Simulation summary

With DFT (r2SCAN), we obtain for BeIn₂SiS₄ (space group P2/c, no. 13) a volume of 23.8 A^3/atom.